Li<sub>3</sub>As (#223) by PBEsol -> lowest optical-branch frequency at the BZ center (negative for an imaginary mode) 128.2 1/cm, isotropic average of the lattice thermal conductivity tensor at 300 K 4.530 W m-1 K-1, isotropic average of the lattice thermal conductivity tensor at 300 K in the absence of isotopic disorder 4.646 W m-1 K-1
YHfAs (P4/nmm) by SCAN -> calculated energy band gap 0.00 eV
WPt<sub>2</sub>Ni (#47) by HSE06 -> calculated energy band gap 0.00 eV
Cu5Mg (R32) by r²SCAN -> ρ<sub>0λ</sub> along c 7.914 10⁻¹⁶ Ω m²